First-principles data

Ge5As (C2/m) | PBEsol+D3(BJ) (remark: doubtful: it includes the strain energy of another functional's geometry) | formation energy per atom 0.10 eV/atom
VWAl (P3m1) | r²SCAN-L (remark: doubtful: it includes the strain energy of another functional's geometry) | formation energy per atom -0.17 eV/atom
ordered AlP0.4As0.6 (C2) | BEEF-vdW (remark: doubtful: it includes the strain energy of another functional's geometry) | formation energy per atom -0.54 eV/atom
Au3Sn2Ge2 (C2/m) | hybrid DFT (HSE06) (remark: doubtful: it includes the strain energy of another functional's geometry) | formation energy per atom 0.05 eV/atom
o-MAX TiMo2AlC2 | DFT-LDA (remark: doubtful: it includes the strain energy of another functional's geometry) | formation energy per atom -0.53 eV/atom
rhombohedral Ni3Se2 (R32) | hybrid DFT (HSE06) (remark: doubtful: it includes the strain energy of another functional's geometry) | formation energy per atom -0.30 eV/atom; vs expt.: formation enthalpy -179.5 kJ/mol, or -0.3721 eV/atom (298.15 K, direct reaction calorimetry)
V4Pd (Fmmm) | DFT (PBEsol) | formation energy per atom -0.10 eV/atom
Ca2Ag4SnGe3 (Amm2) | DFT (PBEsol) | formation energy per atom -0.34 eV/atom